[DFT (r2SCAN)] NaPtPaS3 in Cmcm, orthorhombic: mh* along a = 0.57 m_e, effective hole mass along the crystallographic c axis = 3.8 m_e
[r2SCAN+rVV10] SrCa2As2 in P-3m1, trigonal: electron mass m* in the basal (ab) plane = 0.72 m_e, c-axis electron effective mass = 0.94 m_e